Calculated properties

[HSE06] Cd5S3Te2 (I-4m2, No. 119): theoretical VBM–CBM gap = 1.27 eV [measured: CdS0.6Te0.4 (alloy): optical gap 1.54 eV (film, direct allowed transition, Tauc plot)]
[PBE+rVV10L] cadmium tin oxide (CdSnO2) (P4mm, No. 99): theoretical VBM–CBM gap = 0.71 eV
[PBE] SeMoO6 (P4/mmm), at 2.5 GPa: theoretical VBM–CBM gap = 0.00 eV
[HSE06@PBE] LaTaN2O (Fmmm, No. 69), +1% uniaxial strain parallel to [010]: theoretical VBM–CBM gap = 1.78 eV [measured: unstrained LaTaN2O (perovskite): optical gap 2.0 eV (powder, from absorption onset wavelength, diffuse reflectance)]
[PBEsol] anti-CdCl2-type dicesium oxide, +2.4% equibiaxial strain in (0001), other strain components zero: theoretical VBM–CBM gap = 0.78 eV [measured: unstrained Cs2O (R-3m): band gap 2.0 eV (approximate)]
[AM05] Pt-Ni-Cu-Al compound PtNiCuAl3 (P3m1, No. 156): theoretical VBM–CBM gap = 0.00 eV
[PBE] Hf2ZrS5Se, two-dimensional structure: theoretical VBM–CBM gap = 1.00 eV
[BLYP] Co-Cu compound Co3Cu (C2/m, No. 12): theoretical VBM–CBM gap = 0.00 eV